Simulation summary

rhombohedral Cd3S3SnTe in R3m, on the lattice of Cd3ZnS3Te | LC-ωPBE | computed band-gap energy: 5.74 eV
Sc2InGaN4 in R3m, +1.6% uniaxial strain along [0001] | SCAN+rVV10 | elastic strain energy: 3.256 meV per atom | σ (uniaxial, tension positive): 6.332 GPa